Calculated properties

Calculations on a neutral Zr vacancy (next to 6 N) in Hf3Zr2CN4 (space group Cm) (30-atom cell, from the pure elements) with MACE-MPA-0 (machine-learned potential) yield an E_form of 2.65 eV.